First-principles data

HISS predicts that a Si vacancy near the interface of HfO2 on Si(001) (1.7 Å into the Si from interface 1, the upper (001) face of Si against HfO2, at a site bonded to 4 Si) (remark: one site in one model; the defect moves or rebonds away from this site; includes a wider rearrangement of the stack; not converged with the cell's size; the same calculation in HSE06 missed its lab check) has a defect level (+1/0) above E$_V$ of silicon of 0.33 eV.
HISS gives interstitial B near the interface of HfO2/SiO2 on Si(001) (model 2) (0.0 Å into the amorphous SiO2 from interface 3, the second interface of SiO2 with HfO2, bonded to 2 O at charge +3, bonded to 2 Hf + 1 O at charge -1) (remark: one site in one model; one charge is only metastable; the same calculation in HSE06 missed its lab check) a defect level (0/-1) above E$_V$ of silicon of 1.86 eV.
TASK gives a near-interfacial H_i defect in the SiO$_2$-on-Si(001) structure (model #2) (d = 1.1 Å into Si from interface 1, 2-fold Si coordination for q = +1, 1-fold for q = -1) (remark: one site in one model; a metastable level in HSE06; includes a wider rearrangement of the stack; its depth differs with its charge; the same calculation in HSE06 missed its lab check) a defect level (0/-1) above E$_V$ of silicon of 0.61 eV.
HISS gives a Si vacancy defect near the (001) Si/Si$_3$N$_4$ interface (1.2 Å from interface 1 on the Si side) (remark: one site in one model; one charge is only metastable; the defect moves or rebonds away from this site; includes a wider rearrangement of the stack; its rebonding leaves an atom further out short of a bond; the same calculation in HSE06 missed its lab check) a defect level (+2/0) above E$_V$ of silicon of -0.62 eV and a defect level (+1/0) above E$_V$ of silicon of -1.12 eV.
r2SCAN predicts that B_Si near the Si$_4$O$_5$N$_2$/Si(001) interface (1.1 Å from interface 1 on the Si side) (remark: one site in one model; a metastable level in HSE06; the same calculation in HSE06 missed its lab check) has a defect level (+1/0) above E$_V$ of silicon of 0.51 eV and a defect level (0/-1) above E$_V$ of silicon of 0.23 eV.
r2SCAN predicts that interstitial oxygen near the interfaces of a Hf$_{0.5}$Zr$_{0.5}$O$_2$/SiO$_2$ bilayer dielectric on Si(001) (1.5 Å into the amorphous SiO2 from interface 2, the first interface of SiO2 with Hf0.5Zr0.5O2, bonded to 1 O + 1 Si at charge 0, bonded to 2 Si at charge -2) (remark: one site in one model; one charge is only metastable; the defect moves or rebonds away from this site; its depth differs with its charge; the same calculation in HSE06 missed its lab check) has a defect level (0/-1) above E$_V$ of silicon of -0.58 eV.